DFT results

| formula | symmetry | case | functional | remark | result |
|---|---|---|---|---|---|
| Fe4Pt4Ni | I4/mmm | - | BEEF-vdW | - | total magnetic moment per atom 1.49 μB per atom |
| Pd-Ni-Cu compound Pd6NiCu | P4/mmm | Al_Ni center, 1 of 4 replaced | GGA-PBEsol | - | substitution energy -2.81 eV |
| Hf-Rh-Co compound Hf3RhCo2 | P4/mmm | (1 1 0) facet, t_film = 8.9 Å | r2SCAN meta-GGA | - | N(E) within ~0.2 eV of E_F 0.539 states/eV per atom; spin polarisation of the electronic states near the Fermi level 16.19 %; maximum local spin moment 1.451 Bohr magnetons |
| ScHfCu | I4mm | - | MS-B86bl | doubtful: it includes the strain energy of another functional's geometry | heat of formation -0.10 eV per atom |
| K3H2F | P-3m1 | - | SevenNet-0 (machine-learned potential) | - | elastic stiffness constant C44 12.28 GPa; Poisson's ratio from the Hill-averaged bulk and shear moduli 0.300; v_L (polycrystal) 4.717 km/s; transverse sound velocity v_t of the polycrystalline aggregate 2.523 km/s; elastic-constant Debye temperature T_D 300.2 K |
| Pb2SnSeTe2 | P3m1 | - | HSE06 hybrid DFT | - | calculated maximum gap around the Fermi energy 0.766 eV; calculated electronic gap between occupied and empty levels 0.766 eV |
| U-Pt-In compound U2Pt2In | P4_2/mnm | (1 0 0) facet, t_film = 14.8 Å | GGA-PBEsol | doubtful | spin polarisation of the electronic states near the Fermi level 45.50 % |
| Hf-Zr-Ag compound HfZr4Ag | P4/mmm | (1 1 0) facet, t_film = 6.6 Å | HSE06 hybrid DFT | doubtful: it includes the strain energy of another functional's geometry | surface energy γ 1.63 J m⁻² |
| SrZn2Ge2 (strontium zinc germanide) | P4/nmm | (1 0 0) facet, t_film = 8.7 Å | HSE06 hybrid DFT | - | workfunction 3.80 eV |
| zirconium ditelluride (ZrTe2) | C2/m | - | GGA-PBEsol | - | minimum distance between any two atoms 2.876 Å |
| Sr-Mg-Pt compound SrMg2Pt | R3m | (11-20) facet, t_film = 11.5 Å | GGA-PBEsol | doubtful | N(E) within ~0.2 eV of E_F 0.484 states/eV per atom |
| Ba-Au-Sn compound BaAu2Sn | P6_3/mmc | Ge_Sn center, 1 of 8 replaced | r2SCAN meta-GGA | - | a 4.758 Å; lattice parameter c 11.29 Å; average nearest-neighbor distance at the 6-coordinate dopant site 2.747 Å; per-atom volume change ΔV/V_0 -0.808 % |
| Ba4Ag2N | - | (010) film, about 12 Å thick (on the ordered crystal's own axes), with Ca for the outermost Ba | GGA-PBEsol | - | workfunction 2.47 eV |
| Sr2AlBiO6 (strontium aluminum bismuth oxide) | I4/m | - | DD-r2SCANH | - | calculated electronic gap between occupied and empty levels 3.177 eV |
| Li5ReN4 | Pmmn | (010) surface, 13.4 Å film | r2SCAN meta-GGA | - | valence band maximum below the vacuum level 4.22 eV |
| AgNCO | P21/m | Se substituting for Ag, 1 in 8 | DD-r2SCANH | - | calculated maximum gap around the Fermi energy 2.368 eV; calculated electronic gap between occupied and empty levels 2.271 eV; net spin magnetization integrated over the cell 1 Bohr magnetons; maximum local spin moment 0.415 Bohr magnetons |